DFT results

crystal & space group & case & theory & VBM depth below vacuum [eV] \\
\hline
rhombohedral In$_{3}$GaAsSb$_{3}$ (11$\bar{2}$0) surface & R3m, rhombohedral & slab thickness = 8.9 Å & r2SCAN+D3(BJ) & 4.87 \\
hexagonal AuRhO$_{2}$ (10$\bar{1}$0) surface & P6$_{3}$/mmc, hexagonal & slab thickness = 13.3 Å & r2SCAN+D3(BJ) & 4.95 \\
orthorhombic Pb$_{2}$CdS$_{3}$ (100) surface & Immm, orthorhombic & slab thickness = 4.0 Å & r2SCAN meta-GGA & 5.07 \\
monoclinic bismuth tantalate (010) surface & Cm, monoclinic & slab thickness = 3.9 Å & TM & 6.67 \\